β-Si3N4(0001) with 6.0 OH/nm² and 6.0 NH/nm², reaction O-H* + butanal → O-(butanal·H)*, lateral cell area: 1.50 nm² / rev-vdW-DF2//r2SCAN+rVV10 (remark: not checked against measurements; the slab has a lower form) / reaction energy (from the separated reactants to the adsorbed products) -0.76 eV
OCH(O)NCHO* dissociation to OCHNCHO* + O* at the (111) surface of copper / RPBE//rev-vdW-DF2 (remark: not checked against measurements) / reaction energy (each species adsorbed separately) -0.68 eV
SiCl3OCH(CH2N(CH3)2)(CH3)* → SiCl2OCH(CH2N(CH3)2)(CH3)* + Cl* on the Ni/Si-terminated NiSi(111) surface / rev-vdW-DF2 (remark: not checked against measurements) / reaction energy (each species adsorbed separately) -1.17 eV
reaction W(N(CH3)2)2* → W(CH3NCH2)(N(CH3)2)* + H* on W(110) / RPBE//rev-vdW-DF2 (remark: this method puts whole depositions too far uphill) / reaction energy (each species adsorbed separately) -0.54 eV
non-crystalline SiO2 with 4.1 surface OH groups per square nanometer, reaction O-H* + GeH4 → O-GeH3* + H2, lateral cell area: 1.45 nm² / ωB97M-V//r2SCAN+rVV10 (remark: not checked against measurements; one patch of a glass that a learned potential made; the slab has a lower form) / reaction energy (from the separated reactants to the adsorbed products) -0.32 eV / reaction energy (from the separated reactants to the separated products) -0.24 eV / desorption energy of the gaseous product 0.07 eV
Cu2O(100) surface bearing 5.6 bridging OH groups per nm², representing the native oxide of copper, reaction H2 → H* + H*, lateral cell area: 1.43 nm² / r2SCAN+rVV10 (remark: not checked against measurements) / reaction energy (from the separated reactants to the adsorbed products) -0.11 eV
surface reaction Ta(CH3)2(NH3)Cl2* → Ta(CH3)(NH3)Cl2* + CH3* on the N termination of ε-phase TaN(10-11) / RPBE//rev-vdW-DF2 (remark: this method puts whole depositions too far uphill) / reaction energy (each species adsorbed separately) -0.57 eV
amorphous SiBCN with 8% H (modelled as Si28B24N54C8H10), reaction Si-C + H2 → Si-H + H-C of one molecule with one Si-C bond, lowest found in a search over such bonds / r2SCAN+rVV10 (remark: this method missed its lab check on reaction energies; the glass is a bond-switching model; this glass's gap and easiest reactions may be those of defects; the attacked bond doesn't fully break) / reaction energy (from the free gas and the empty glass, negative if favourable) -2.02 eV
non-crystalline TiO2 with 4.1 surface OH groups per square nanometer, reaction O-[C5H13O2Si]* + HfCl4 → O-HfCl3* + [C5H13O2Si]Cl* at a full inhibitor layer of trimethoxy(propyl)silane (bound by Si(nPr)(OMe)3 + H* → SiC5H13O2* + CH4O; 2.0 per nm²), lateral cell area: 1.46 nm² / r2SCAN+rVV10 (remark: not checked against measurements; one patch of a glass that a learned potential made) / reaction energy (from the separated reactants to the adsorbed products) -0.58 eV
splitting of surface-bound Rh(CF3C(O)CC(CF3)O)(CO)2 into surface-bound Rh(CO)2 and CF3C(O)CC(CF3)O on rhodium(111) / optB88-vdW//rev-vdW-DF2 (remark: this method puts whole depositions too far uphill) / reaction energy (each species adsorbed separately) 0.05 eV
reaction Mo(CH2CHCH2)Cp(CO)2* + O* → Mo(CH2CHCH)Cp(CO)2* + OH* on Mo(110) / optB88-vdW//rev-vdW-DF2 (remark: this method puts whole depositions too far uphill) / reaction energy (each species adsorbed separately) -0.02 eV
step in which adsorbed AlH(CH3)2F and adsorbed RuF4 react to give adsorbed Ru(CH3)F4 and adsorbed AlH(CH3)F on Al-terminated RuAl(100) / optB88-vdW//rev-vdW-DF2 (remark: this method puts whole depositions too far uphill) / reaction energy (each species adsorbed separately) 0.25 eV